First-principles data

HSE06 hybrid DFT run on Fe₂Pr₅O₁₂ in #12 (remark: 4f levels left out) finished: calculated VBM–CBM gap = 0.00 eV
HSE06 hybrid DFT run on Ca₄CN₄ in #62 finished: calculated VBM–CBM gap = 2.79 eV